First-principles data

MnFePd₃Ni₃ (Amm2, No. 38) by MACE-MPA-0 (machine-learned potential) → ΔEf -0.10 eV/atom
Sr₂HfFeO₆ (Fm3̄m, No. 225) by LAK → ΔEf -2.94 eV/atom
MnCuTe₂ (P3̄m1, No. 164) by DFT (PBEsol) → ΔEf -0.04 eV/atom
Ti₂Nb₃CrN₆ (Cm, No. 8) by DFT (PBE) → ΔEf -1.15 eV/atom
LiPtF₆ (R3̄, No. 148) by rSCAN (remark: doubtful: it includes the strain energy of another functional's geometry) → ΔEf -1.87 eV/atom
BiSbSe₃ (C2, No. 5) by PET-OMAD-S (machine-learned potential) → ΔEf -0.23 eV/atom
Bi2S (P-3m1) by PBE+D3(BJ) → ΔEf -0.21 eV/atom
ordered Sn₀.₅Si₀.₅C (Pmm2, No. 25) by DFT (PBEsol) → ΔEf 0.70 eV/atom
Bi4AsO4I (C2/m) by r2SCAN meta-GGA → ΔEf -0.91 eV/atom
MoReS4 (P-6m2) by DFT (PBE) (remark: doubtful: it includes the strain energy of another functional's geometry) → ΔEf -0.57 eV/atom
Hf3WO8 (Pmmm) by WC (remark: doubtful: it includes the strain energy of another functional's geometry) → ΔEf -2.98 eV/atom
NBT (NaBiTi₂O₆) (P4/mmm, No. 123) by WC → ΔEf -2.57 eV/atom
Hf₃Ta₃Al₂C₄ (P3m1, No. 156) by r2SCAN+rVV10+SOC (remark: doubtful: it includes the strain energy of another functional's geometry) → ΔEf -0.80 eV/atom
ReSSe (P6̄m2, No. 187) by DFT-LDA (remark: doubtful: it includes the strain energy of another functional's geometry) → ΔEf -0.29 eV/atom
HfNbFe4 (F-43m) by DFT (PBEsol) (remark: doubtful: it includes the strain energy of another functional's geometry) → ΔEf -0.26 eV/atom
HfZr3O8 (R-3m) by r2SCAN meta-GGA (remark: doubtful: it includes the strain energy of another functional's geometry) → ΔEf -3.77 eV/atom